Computed values

When the OH⁻/N(CH3)4⁺ etching of the Ge-H bond of the GeH(SiH3)2-H cluster (model for SiGe) in water (direct mechanism without adduct formation, not the lowest-energy route found, 3 extra explicit waters, 1 mol L⁻¹ pre-associated etchant) is calculated with PBE0-D3(BJ)/SMD//B3LYP-D4 (remark: this method missed its lab check; ωB97M-V's barriers for Ge and SiGe are far above those from measured etch rates), the free energy of activation ΔG_act (25 °C, max. rise from reactants or any prior minimum) is 119.6 kJ mol⁻¹.